Calculated properties

[DFT-LDA] NiAs-type NiS, (0001) plane strained biaxially by +2.4%: min. optical phonon freq. at Γ (imag. as negative) = 57.64 cm-1
[DFT (PBEsol)] InAlN2 (space group I-42d, no. 122), (001) plane strained biaxially by +2.4%: min. optical phonon freq. at Γ (imag. as negative) = 150.7 cm-1